First-principles data

Task: estimate the PBE result for the (10-10) surface plane of TiMoN2 (space group P-3m1) (7.4-Å-thick slab).
Answer: DOS near EF (about ±0.2 eV) 0.601 states/eV per atom

Task: estimate the PBE+D3(BJ) result for Cr substituting for Mo in MoVSe4 (space group P-6m2) (1 in 4).
Answer: DOS near EF (about ±0.4 eV) 0.303 states/eV per atom, spin polarization P close to the Fermi level -18.90 %, total spin magnetic moment of the cell 3.409 μ_B and maximum spin magnetic moment on a single atom 0.832 μ_B

Q: What does HSE06+D3(BJ) give for the (010) surface of Mg4Se3Te (space group Cm) (10.8 Å film)?
A: The ionization potential (IP) is 6.6 eV.

Task: estimate the PBE result for Ge2TeS (space group Pm) (remark: doubtful).
Answer: calculated E_gap 0.4 eV

Q: What does HSE06@PBE give for the (11-20) surface of InAlPSb (space group R3m) (4.3 Å film)?
A: The ionization potential (IP) is 5.7 eV.

Task: estimate the PBEsol result for Ni_Cu in Cu (copper) (space group Fm-3m) (sublattice concentration 1/27).
Answer: DOS near EF (about ±0.4 eV) 0.297 states/eV per atom

Q: What does PBE give for LaY2NbO7 (space group Cmcm)?
A: The average volume per atom is 14 Å³/atom.

Task: estimate the PBEsol result for C_N (next to 6 Hf) in ordered Hf0.75Zr0.25N (space group Pm-3m) (sublattice concentration 1/16).
Answer: DOS near EF (about ±0.4 eV) 0.293 states/eV per atom